initially adsorbate-free Mo(100) slab with S added at an areal density of 5.1 nm⁻², recoil ejection of S from the surface, single trajectory, topmost S bonded to 5 Mo atoms of the slab and given 7.471 eV of kinetic energy along the outward normal, 0.79 nm² supercell, T = 0 K by r²SCAN molecular dynamics => magnetization integrated over the atomic spheres of the S at 8.13 fs 0.00 μB, magnetization integrated over the atomic spheres of the S at 17.01 fs 0.00 μB, magnetization integrated over the atomic spheres of the S at 25.47 fs 0.00 μB, magnetization integrated over the atomic spheres of the S at 37.99 fs 0.00 μB, magnetization integrated over the atomic spheres of the S at 54.43 fs 0.66 μB, magnetization integrated over the atomic spheres of the S at 71.41 fs 0.81 μB